compound & symmetry & functional & G [GPa] & Young's modulus of elasticity [GPa] \\
\hline
K$_2$Nb$_3$Se$_6$ & P6$_3$/mcm & GGA-PBEsol & 29 & 72 \\